Computed values

According to PBE0-D3(BJ)//ωB97X-D3(BJ), the Ga(NH$_2$)⁺ + H + 2e⁻ channel in electron ionization of gaseous GaH(NH$_2$) (remark: not checked against measurements) has a thermochemical threshold E$_{th}$(0 K) of 9.74 eV.
According to LDA on r²SCAN+rVV10 geometries, the 180° domain wall on (21-30) in wurtzite Al0.667Ga0.333N (an IDB* with a kink every 2½ cells, whose step moves those kinks, one random arrangement of 216 sites) (remark: not checked against measurements) has a σ$_{DW}$ of 344 mJ/m².
According to HSE06, the Ga–P complex (Ga$_\text{Si}$–P$_\text{Si}$) in alpha-quartz SiO$_2$ (P3$_2$21) (charge -1, spin 1/2, about C1 symmetry, nucleus: Si with 4 O at 1.61 to 1.62 Å, 3.03 Å from the atom with the most spin) (remark: this charge is never the stable one; the isotropic part lacks core polarization) has a Si-29 contact hyperfine constant of 2.81 MHz and a ²⁹Si dipolar hyperfine coupling T (A∥ = a$_{iso}$ + 2T) of -1.18 MHz.
According to r²SCAN with HSE06 band edges, a Cr interstitial (Cr$_\text{i}$) in cuprite (Cu$_2$O) (remark: a lower state may be missing; the guest may have taken a host atom's site; spin-orbit coupling matters here, and is left out; less sure for a partly filled d or f shell) has a (2+/+) double donor level above the valence band of 0.52 eV, a (2+/+) double donor level below the conduction band of 1.51 eV, a (+/0) donor level above the valence band of 1.20 eV and a (+/0) donor level below the conduction band of 0.83 eV.
According to ωB97M-V/SMD//B3LYP-D4 with 12 explicit outer waters and a learned potential's vibrations, the aqueous conversion of [Ga(C3H2O4)(H2O)4]⁺ (octahedral, singlet, ligand bound by 2 carboxyl O) to [Ga(C3H3O4)(OH)(H2O)4]⁺ (octahedral, singlet, ligand bound by 1 carboxyl O, protonated at carboxyl O) (balanced by liquid water; ligand, in any protonation state: malonate) (remark: not checked against measurements; unsure by about 10 kJ/mol) has a change in standard Gibbs free energy at 25 °C of 30.0 kJ mol⁻¹.
According to PBE0-D3(BJ) on r²SCAN+rVV10 geometries, the reaction Si-CH3 + H2O → Si-OH + CH4 of one molecule with one Si-CH3 bond in Si$_{27}$C$_{18}$O$_{45}$H$_{54}$ model of organosilicate glass (SiCOH) with a methyl-to-silicon ratio of 2:3 (for one 1.83 Å Si–C bond selected for low transition-state energy, attacked Si coordinated by 3 O and 1 C, leaving C by 3 H and 1 Si, at 110°, 111° and 113° to the breaking bond) (remark: the glass is a bond-switching model) has a computed band gap E$_g$ at Γ of the pristine host (no molecule present) of 7.88 eV, a computed cell bandgap at the Γ point with the molecule adjacent, prior to reaction of 7.96 eV, a computed electronic gap of the cell at k = 0 in the transition state (TS) of 7.24 eV and a computed E$_g$ (supercell, Γ, product state) of 7.75 eV.
At the PBE0-D3(BJ) level, the gas-phase reaction TiCp2Et2 → TiCp2HEt + C2H4 shows an absolute value of the TS imaginary frequency of 112 cm^-1, a breaking C-H bond length in the transition state of 2.133 Å, a breaking Ti-C bond length in the transition state of 3.113 Å and a Ti···H separation in the TS structure for the nascent bond of 1.672 Å.
At the r²SCAN+rVV10 level, an Al atom (bonded to 3 C, and to 3 Cu of the surface) of intact adsorbed AlMe3 on pristine Cu(111) (at a coverage of 1.14/nm²) shows a min. Al-C bond distance of 1.98 Å, a longest Al–C bond of 2.12 Å, a minimum adsorbate–substrate bond length d(Al–Cu) of 2.52 Å, a maximum Al–Cu bond distance to the substrate of 2.62 Å and a height relative to the topmost heavy atom of the surface before adsorption of 2.2 Å.
At the transition-state theory on optB88-vdW//r²SCAN+rVV10 (no better than guessing on published processes) level, the initial uptake of HfCl4 with no inhibitor on clean Rh(111) vs. amorphous SiO$_2$ with 4.1 OH/nm² (P$_{prec}$ = 10 Pa) (remark: r2SCAN+rVV10 missed its lab check on sticking probabilities; first steps on ideal surfaces, not a film's selectivity; one patch of a glass that a learned potential made; the limits are for a further step that takes 1 s or no time; the slab has a lower form; this approach missed its lab check on selectivity; uptake on Rh(111) may be too high) shows a lower limit of log10 of the uptake-rate ratio Rh(111)/SiO$_2$ at 350 °C of -1.3 and an upper end of the range of log10(rate on Rh(111) / rate on SiO$_2$) for uptake at 350 °C of 0.1.
At the r2SCAN level, decohesion between adjacent (211) planes in MgO (Fm-3m) (both surfaces Mg–O terminated, initial interplanar distance 0.86 Å at the cleavage plane) (remark: on a k-mesh that may miss the band edges) shows a computed E$_g$ with the two halves rigidly pulled apart by 0.15 Å of 5.53 eV, a computed E$_g$ with the two halves rigidly pulled apart by 0.3 Å of 5.10 eV, a computed E$_g$ with the two halves rigidly pulled apart by 0.45 Å of 4.56 eV, a computed E$_g$ with the two halves rigidly pulled apart by 0.6 Å of 3.99 eV, a computed E$_g$ with the two halves rigidly pulled apart by 0.71 Å of 3.56 eV and a computed E$_g$ with the two halves rigidly pulled apart by 0.8 Å of 3.21 eV.
According to r2SCAN, a C dangling bond (backed by three Si) near the interface of SiO2 on the polar faces of 4H-SiC (model 3) (0.8 Å into the 4H-SiC from interface 2, the C face, (000-1), of 4H-SiC against SiO2, total charge 0, reaction: C• + H2 → C-H + H) (remark: one path at one site in one model; the same calculation in HSE06 missed its lab check) has an E$_{TS}$ − E$_{IS}$ of 0.62 eV, a barrier height for the reverse reaction of 0.47 eV and an E$_{FS}$ − E$_{IS}$ of 0.14 eV.
According to harmonic transition-state theory on optB88-vdW//rev-vdW-DF2, CH$_3$C(C)CH(a) → CH$_3$CC(a) + CH(a) at the Al-terminated RuAl(100) surface (remark: the same calculation in rev-vdW-DF2 missed its lab check on barriers) has a decadic logarithm of the forward rate coefficient in s⁻¹ at 200 °C of -5.0, a decadic logarithm of the forward rate coefficient in s⁻¹ at 300 °C of -1.7, a decadic logarithm of the forward rate coefficient in s⁻¹ at 400 °C of 0.6 and a log10(k$_{rev}$/s⁻¹) at 300 °C, per site at unit coverages of 5.6.
According to CCSD(T)//ωB97X-D3(BJ), gaseous SiMe3(NMe2) (name: (dimethylamino)trimethylsilane (DMATMS)) (remark: not checked against measurements) has a first vertical ionization energy of 8.16 eV and an ionization energy (adiabatic) of 7.63 eV.
At the CCSD(T)//ωB97X-D3(BJ) level, the C$_2$H$_3$F⁺ + F + 2e⁻ channel in electron ionization of gaseous CHF$_2$CH$_2$ (parent molecule: 2,2-difluoroethyl radical) (remark: not checked against measurements) shows a thermochemical threshold E$_{th}$(0 K) of 12.53 eV.
At the B2GP-PLYP-D3(BJ)//ωB97X-D3(BJ) level, the gas-phase dissociative ionization e⁻ + GaH3(py) → GaH3⁺ (as loosely held pieces) + pyridine + 2 e⁻ (py: pyridine) (remark: not checked against measurements) shows a thermochemical threshold E$_{th}$(0 K) of 11.13 eV.
At the r2SCAN level, a La-on-Zr substitution (La$_\text{Zr}$) in monoclinic ZrO$_2$ (P2$_1$/c) shows a no. of unpaired electrons for defect charge +1 of 0.0, a no. of unpaired electrons for defect charge 0 of 1 and a no. of unpaired electrons for defect charge -1 of 0.0.